Calculated properties

Formula  Symmetry  System  Method  Remark  Result
amorphous phase of In-Ga-Zn-O with 5:1:6 cation stoichiometry  -  O atom (bonded to 1 In and 3 Zn; 3.56 Å from the defect) (the higher in coupling of 2 such) at interstitial H (charge -1; as a hydroxyl; nearest metals Zn at 2.3 Å, Zn at 2.6 Å, In at 2.7 Å, In at 2.9 Å and In at 2.9 Å)  r²SCAN  such values missed their lab check; a learned potential made the glass; it may ionize in a larger cell; metals trap two of the electrons, and in HSE06 such forms are almost never as stable as charge +1; includes a lasting rearrangement of the glass  oxygen-17 quadrupolar coupling C_Q -1.52 MHz; quadrupole asymmetry parameter η 0.87
gas-phase protolysis of Ir(hfac)(CO)2 by HI to IrI(CO)2 + H(hfac)  -  Hhfac: hexafluoroacetylacetone (enol), hfac: hexafluoroacetylacetonate  transition-state theory with Eckart tunneling on PBE0-D3(BJ)//ωB97X-D3(BJ)  the same calculation in ωB97M-V missed its lab check on rates; a far lower saddle may exist  common logarithm of the high-pressure limiting rate coefficient in cm³ molecule⁻¹ s⁻¹ at 100 °C -17.1; common logarithm of the high-pressure limiting rate coefficient in cm³ molecule⁻¹ s⁻¹ at 200 °C -16.5; common logarithm of the high-pressure limiting rate coefficient in cm³ molecule⁻¹ s⁻¹ at 300 °C -16.1; common logarithm of the high-pressure limiting rate coefficient in cm³ molecule⁻¹ s⁻¹ at 400 °C -15.7
H-terminated Si(100)-(2×1) (one H per dimer atom)  -  band of the twist of CH2 bonded to C and N (mixed with the rock of CH3 bonded to C; wag of CH2 bonded to C and N; 6 modes per cell) at the reacting site after the step Si-H* + Hf(NEt2)4 → Si-Hf(NEt2)3* + HNEt2, lateral cell size 1.2 nm²  GGA-PBEsol  the product may have lower forms  harmonic vibrational frequency (intensity-weighted average) 1261 1/cm
single Pb atom on unsupported monolayer hexagonal BN with a one-ring, six-atom pore  -  -  HSE06+rVV10 on r²SCAN+rVV10 geometries  not checked against measurements; leaving the opening costs more; this method shows no barrier at that structure  through-sheet diffusion barrier from where the atom lands -0.01 eV
HfO2  Pca21  Y on Hf's site next to interstitial H, in its lowest form at each charge  HSE  not checked against measurements  lowest diagonal component of the elastic dipole tensor in its principal axes, for charge state -2 and a Fermi level at the valence band edge (positive if it swells the crystal) 5.7 eV; intermediate principal value of the force dipole tensor (elastic dipole, positive for dilation of the crystal) in the -2 charge state, EF at the valence band top 11.7 eV; largest elastic dipole eigenvalue at charge -2, Fermi energy at the valence-band maximum (positive if the lattice expands) 23.4 eV
NO adsorbed on the Al/Ru-terminated RuAl(110) surface  -  -  detailed balance with unit sticking on rev-vdW-DF2  this method missed its lab check on binding energies  log10 k_des (s⁻¹) at 200 °C -13.5; log10 k_des (s⁻¹) at 300 °C -8.4; log10 k_des (s⁻¹) at 400 °C -4.8
gaseous InCl2(dmae)  -  name: dichloro(2-dimethylaminoethoxo)indium  G0W0@ωB97X-D3(BJ)//ωB97X-D3(BJ)  not checked against measurements  BE of occupied level 26 (levels counted from the highest, degeneracies grouped) 29.8 eV; BE of occupied level 27 (levels counted from the highest, degeneracies grouped) 30.5 eV
ferroelectric o-phase (Pca21) Hf0.5Zr0.5O2 (001) layer between two grounded Mo (110) contacts  -  film 8 cation planes thick, ordered alloy, bcc Mo coherently strained to the film, abrupt single-domain model, polarization relative to cubic fluorite, V for every outermost cation and 1/2 O added per outermost cation at the top interface, polarized away from the top interface  RPBE on r²SCAN+rVV10 geometries  the same calculation in HSE06 missed its lab check; sensitive to spin  electron barrier Φe at the interface with negative bound polarization charge 1.97 eV; Φn (P pointing toward the interface) 1.29 eV; Φp (P pointing away from the interface) 2.20 eV; Schottky barrier for holes ΦBp (P toward the contact) 2.88 eV
reactant-side complex (gas-phase protolysis, Ta(CH3O)5 + HCOOH → Ta(CH3O)4(HCOO) + CH3OH)  -  singlet spin state  PW6B95-D3(BJ)//ωB97X-D3(BJ)  not checked against measurements  ΔH(298 K) relative to separated reactants -34.5 kJ mol⁻¹
nickel silicide (NiSi2)  Fm-3m, #225  W randomly substituted for Ni, 12.1 defects per 100 lattice sites, i.e. 36% of the Ni sublattice, static lattice, directionally averaged  r²SCAN + Kubo-Greenwood on PBEsol geometries  many defects may have changed form on relaxing; a cell changed shape, which a film might not allow; not fully relaxed  ρ0 229 μΩ cm; residual resistivity per unit defect concentration 19 μΩ cm per % of sites
initially bare NiSi(010) surface (Pnma, shortest axis b) at an adsorbed S coverage of 10.6 nm⁻²  -  reaction 1/2 S2(g) → S(surface), lateral cell area of 1.13 nm²  RPBE//r²SCAN+rVV10  not checked against measurements; a rebuilt layer, which a real surface needn't reach; the starting surface has a lower form  cumulative average reaction energy up to this coverage, starting from zero -1.44 eV; mean ΔE_rxn from 7.1 nm⁻² up to this coverage -0.61 eV
Co  Fm-3m  C-N pair (interstitial C and interstitial N), 108-site supercell, 4.97 Å apart, sharing no host neighbours, C beside 6 Co, N beside 6 Co  r²SCAN  -  excess relaxation volume of the pair over the two separated defects combined -0.3 Å³; greatest distance moved by a host atom 0.12 Å; q_Bader(C) -0.96 e; minimum C-Co distance 1.86 Å; q_Bader(N) -1.21 e; minimum N-Co distance 1.86 Å